Crystal	Symmetry	Functional	Volumetric heat capacity at 298 K in the harmonic approximation (r2SCAN) [MJ/(m³·K)]
trigonal Li3LaAs2	P-3m1	DFT-r2SCAN	1.92